DFT results

| Compound | Space group | Functional | Surface energy per unit area [J m-2] |
|---|---|---|---|
| (111)-oriented Cu2 S1 Se3 Si1 Zn1 surface | Cm | r²SCAN | 0.48 |